Calculated properties

Within r2SCAN, α-PbO2-type SnO2 (space group No. 60) ([010]–[100] shear strain: +1.8%) is found to have a static dielectric constant of 12. When unstrained SnO2 (cassiterite, P42/mnm) is measured, the static permittivity is 13 (natural mineral grains).
CuYLa2O6 (space group No. 10) was studied in PBEsol (remark: doubtful), where its static dielectric constant equals 24.
Zn3CdTe4 (space group No. 115) (-0.8% biaxial strain parallel to (001)) was studied in r2SCAN, where its static dielectric constant equals 11.
Rb2Mg2SbBi (space group No. 99) was studied in PBEsol (remark: doubtful), where its static dielectric constant equals 13.
NbK2O3F (space group No. 107) was studied in r2SCAN, where its static dielectric constant equals 137.
Within r2SCAN, AlKSeTe (space group No. 24) (uniaxial strain ε = +2.4% along [010]) is found to have a static dielectric constant of 9.
N2H8AtCl (space group No. 216) (pressurized to 6 GPa) was studied in r2SCAN, where its static dielectric constant equals 6.
CdMgSe2 (space group No. 115) was studied in r2SCAN, where its static dielectric constant equals 8.